DFT results

bare monoclinic HfO2(-111), surface O atom (bonded to 2 Hf, and to Si of the adsorbate; level with the adsorbate-free surface's top heavy atom) beside intact adsorbed Si2H6, coverage 0.76 per nm² by r2SCAN ΔSCF on r2SCAN+rVV10 geometries (remark: its lab check passed, but had no case like this; at best metastable, as a reacted form is lower) -> binding energy E$_b$ of the oxygen 1s level with respect to the vacuum level of the surface without adsorbates (calibrated to one measured line) 535.40 eV, O 1s binding energy shift relative to the substrate peak -0.08 eV, initial-state component of the O 1s binding energy shift with respect to the substrate line -0.49 eV, final-state contribution to the O 1s core-level shift relative to the substrate peak 0.41 eV
GaN(0001) with H$_2$O adsorbed on a quarter of the first-layer Ga atoms and OH on all the others, surface O atom (bonded to H and Ga; accepting 2 H bonds from O, donating an H bond to F; 0.1 Å below the adsorbate-free surface's top heavy atom) beside reacted MoF6 (turned into F6MoO (with O from the slab, on Ga)), areal coverage of 0.95 per square nanometer by HSE06 ΔSCF on r2SCAN+rVV10 geometries (remark: its lab check passed, but had no case like this; the slab has an unscreened polarization field; the surface is metastable, as it has a lower form; the slab's own field lowers the top's lines by roughly 0.2 eV against the substrate's; other products may be lower) -> binding energy E$_b$ of the oxygen 1s level with respect to the vacuum level of the surface without adsorbates (calibrated to one measured line) 536.13 eV
hydroxyl-covered anatase TiO$_2$(001) with a terminal OH density of 4.7 × 10¹⁴ cm⁻², surface O atom (bonded to Ti, and to Si of the adsorbate; 0.4 Å above the adsorbate-free surface's top heavy atom) beside reacted SiH2I2 (split into H2ISi (on O) and I (on Ti)), areal coverage of 0.78 per square nanometer by r2SCAN ΔSCF on r2SCAN+rVV10 geometries (remark: its lab check passed, but had no case like this; the real surface's full reconstruction is left out; other products may be lower) -> binding energy E$_b$ of the oxygen 1s level with respect to the vacuum level of the surface without adsorbates (calibrated to one measured line) 536.08 eV, O 1s binding energy shift relative to the substrate peak 0.43 eV, initial-state component of the O 1s binding energy shift with respect to the substrate line -0.44 eV, final-state contribution to the O 1s core-level shift relative to the substrate peak 0.87 eV
bare wurtzite ZnO(10$\bar{1}$0) surface, surface O atom (bonded to 4 Zn; 0.2 Å below the adsorbate-free surface's top heavy atom; one of 2 alike) beside reacted MoO2Cl2 (split into ClMoO2 (on O and Zn) and Cl (on Zn)), areal coverage of 0.75 per square nanometer by PBEsol ΔSCF on r2SCAN+rVV10 geometries (remark: its lab check passed, but had no case like this; other products may be lower) -> binding energy E$_b$ of the oxygen 1s level with respect to the vacuum level of the surface without adsorbates (calibrated to one measured line) 535.15 eV, O 1s binding energy shift relative to the substrate peak -0.46 eV
α-cristobalite SiO$_2$(101) with 4.9 Q³ silanols/nm², O atom (in a molecule with no bond to the surface; bonded to C and Sb; accepting an H bond from O; one of 3 alike) of intact adsorbed Sb(OEt)3, areal coverage of 0.61 per square nanometer by PBEsol ΔSCF on r2SCAN+rVV10 geometries (remark: its lab check passed, but had no case like this; less sure, as electrons probably drifted into a level that the hole pulls down) -> binding energy E$_b$ of the oxygen 1s level with respect to the vacuum level of the surface without adsorbates (calibrated to one measured line) 537.25 eV, O 1s binding energy shift relative to the substrate peak -0.69 eV
OH-terminated β-Ga$_2$O$_3$(010) with 5.8 terminal and 5.8 bridging hydroxyls per nm², surface O atom (bonded to H and Ga, and to Ga of the adsorbate; 0.3 Å below the adsorbate-free surface's top heavy atom) beside the adsorbed product of the step O-GaEt2* + H2O → O-GaEt(OH)* + C2H6 (earlier: GaEt3 binds at O-H and loses Et as C2H6), areal coverage of 0.73 per square nanometer by HSE06 ΔSCF on r2SCAN+rVV10 geometries (remark: its lab check passed, but had no case like this; the product may have lower forms) -> binding energy E$_b$ of the oxygen 1s level with respect to the vacuum level of the surface without adsorbates (calibrated to one measured line) 537.90 eV, O 1s binding energy shift relative to the substrate peak 2.14 eV
bare (110)-oriented tantalum surface, O atom (in C5H12AlO; bonded to C and Al, and to 2 Ta of the surface) of reacted AlMe2(OiPr) (split into C5H12AlO (on Ta) and H (on Ta)), areal coverage of 0.81 per square nanometer by RPBE ΔSCF on r2SCAN+rVV10 geometries (remark: its lab check passed, but had no case like this; other products may be lower) -> BE(O 1s) relative to the Fermi edge with single-line experimental calibration 532.17 eV
hydroxylated rutile SnO$_2$(110) with 4.7 terminal and 4.7 bridging OH per nm², surface O atom (bonded to 2 Sn, and to In of the adsorbate; 0.7 Å below the adsorbate-free surface's top heavy atom) beside the adsorbed product of the step O-InMe2* + H2O → O-InMe(OH)* + CH4 (earlier: InMe3 binds at O-H and loses Me as CH4), areal coverage of 0.78 per square nanometer by HSE06 ΔSCF on r2SCAN+rVV10 geometries (remark: its lab check passed, but had no case like this; the product may have lower forms) -> binding energy E$_b$ of the oxygen 1s level with respect to the vacuum level of the surface without adsorbates (calibrated to one measured line) 536.16 eV, O 1s binding energy shift relative to the substrate peak 0.13 eV
hydroxylated α-Al2O3(0001), with 15.3 bridging OH per nm², surface O atom (bonded to H and 2 Al, and to Al of the adsorbate; level with the adsorbate-free surface's top heavy atom) beside the adsorbed product of the step O-AlMeCl* + O3 → O-AlCl(CH2-OOOH)* (earlier: AlMe2Cl monomer binds at O-H and loses Me as CH4), coverage 0.73 per nm² by HSE06 ΔSCF on r2SCAN+rVV10 geometries (remark: its lab check passed, but had no case like this; the product may have lower forms) -> binding energy E$_b$ of the oxygen 1s level with respect to the vacuum level of the surface without adsorbates (calibrated to one measured line) 536.59 eV, O 1s binding energy shift relative to the substrate peak 2.43 eV
germanium (100) surface in the 2×1 reconstruction with one hydrogen atom bonded to each dimer atom, O atom (in HO3; bonded to O, and to Ge of the surface) of reacted O3 (turned into HO3 (with H from the slab, on Ge)), areal coverage of 0.78 per square nanometer by HSE06 ΔSCF on r2SCAN+rVV10 geometries (remark: other products may be lower; less sure, as electrons probably drifted into a level that the hole pulls down) -> binding energy E$_b$ of the oxygen 1s level with respect to the vacuum level of the surface without adsorbates (calibrated to one measured line) 536.56 eV
TiN(111) with a complete NH monolayer at the would-be N positions, O atom (in C9H21O3Ti; bonded to C and Ti; accepting an H bond from N; one of 3 alike) of the adsorbed product of the step N-H* + Ti(OiPr)4 → N-Ti(OiPr)3* + iPrOH, areal coverage of 1.08 per square nanometer by PBEsol ΔSCF on r2SCAN+rVV10 geometries (remark: its lab check passed, but had no case like this; an idealized termination; the product may have lower forms; the hole is probably overscreened in this small cell) -> BE(O 1s) relative to the Fermi edge with single-line experimental calibration 532.10 eV
bare θ-TaN(0001), ending in Ta, O atom (in CH3O; bonded to C, and to 3 Ta of the surface) of reacted MeOH (split into CH3O (on Ta) and H (on Ta)), coverage 1.12 per nm² by PBEsol ΔSCF on r2SCAN+rVV10 geometries (remark: its lab check passed, but had no case like this; the surface is metastable, as it has a lower form; other products may be lower) -> BE(O 1s) relative to the Fermi edge with single-line experimental calibration 532.88 eV
hydroxyl-terminated hexagonal La$_2$O$_3$(0001) with a surface OH density of 10.0 nm⁻², O atom (in C4H13N2OTi; bonded to H and Ti; accepting an H bond from O) of the adsorbed product of the step O-Ti(NMe2)3* + H2O → O-Ti(NMe2)2(OH)* + HNMe2 (earlier: Ti(NMe2)4 binds at O-H and loses NMe2 as HNMe2), areal coverage of 0.83 per square nanometer by r2SCAN ΔSCF on r2SCAN+rVV10 geometries (remark: its lab check passed, but had no case like this; one of several forms of this termination; the surface is metastable, as it has a lower form; the product may have lower forms; a little less sure, as it converged slowly) -> binding energy E$_b$ of the oxygen 1s level with respect to the vacuum level of the surface without adsorbates (calibrated to one measured line) 534.91 eV
hydroxylated ($\bar{1}$11) surface of monoclinic ZrO$_2$ with 4.5 bridging OH groups per nm², surface O atom (bonded to H and Zr, and to Hf of the adsorbate; 0.9 Å above the adsorbate-free surface's top heavy atom) beside intact adsorbed HfI4, areal coverage of 0.75 per square nanometer by PBEsol ΔSCF on r2SCAN+rVV10 geometries (remark: its lab check passed, but had no case like this; a bond of the surface opens) -> binding energy E$_b$ of the oxygen 1s level with respect to the vacuum level of the surface without adsorbates (calibrated to one measured line) 536.42 eV, O 1s binding energy shift relative to the substrate peak 1.59 eV
TaN(001)/m-HfO$_2$(001)/TaN(001) stack, added O atom (bonded to 4 Ta at 2.02 to 2.12 Å; 3.4 Å into the electrode from the electrode's outer plane) at interstitial O (3.4 Å into the electrode from the electrode's outer plane) in a stack by PBEsol ΔSCF on r2SCAN geometries (remark: atoms' shifts narrowly missed their lab check; one small model of the interface; the stack has a lower, rebuilt form; includes a wider rearrangement of the stack) -> O 1s XPS peak position in binding energy (E$_F$ = 0, calibrated to one measured peak) 531.55 eV
OH-terminated bixbyite In$_2$O$_3$(111) with a bridging OH density of 3.4 nm⁻², surface O atom (bonded to H and In, and to In of the adsorbate; 0.8 Å above the adsorbate-free surface's top heavy atom) beside the adsorbed product of the step O-InMe2* + H2O2 → O-InMe(OMe)* + H2O (earlier: InMe3 binds at O-H and loses Me as CH4), areal coverage of 0.56 per square nanometer by HSE06 ΔSCF on r2SCAN+rVV10 geometries (remark: its lab check passed, but had no case like this; the product may have lower forms) -> binding energy E$_b$ of the oxygen 1s level with respect to the vacuum level of the surface without adsorbates (calibrated to one measured line) 535.92 eV, O 1s binding energy shift relative to the substrate peak 2.09 eV
am-InGaZnO$_4$ with a surface OH concentration of 6.9 per nm², surface O atom (bonded to Ga and In, and to Hf of the adsorbate; 0.3 Å below the adsorbate-free surface's top heavy atom) beside the adsorbed product of the step O-Hf(NEtMe)3* + H2O → O-Hf(NEtMe)2(OH)* + HNEtMe (earlier: Hf(NEtMe)4 binds at O-H and loses NEtMe as HNEtMe), areal coverage of 0.86 per square nanometer by r2SCAN ΔSCF on r2SCAN+rVV10 geometries (remark: its lab check passed, but had no case like this; one small patch, and a learned potential made the glass; the surface is metastable, as it has a lower form; the product may have lower forms) -> binding energy E$_b$ of the oxygen 1s level with respect to the vacuum level of the surface without adsorbates (calibrated to one measured line) 534.93 eV, O 1s binding energy shift relative to the substrate peak 0.38 eV, initial-state component of the O 1s binding energy shift with respect to the substrate line 0.08 eV, final-state contribution to the O 1s core-level shift relative to the substrate peak 0.30 eV
hydrogen-passivated Si(111) surface with one H per outermost Si atom, O atom (in C2H2F3O2; bonded to H and C) of reacted CF3COOH (turned into C2H2F3O2 (with H from the slab, on Si)), areal coverage of 0.87 per square nanometer by PBEsol ΔSCF on r2SCAN+rVV10 geometries (remark: other products may be lower) -> binding energy E$_b$ of the oxygen 1s level with respect to the vacuum level of the surface without adsorbates (calibrated to one measured line) 538.20 eV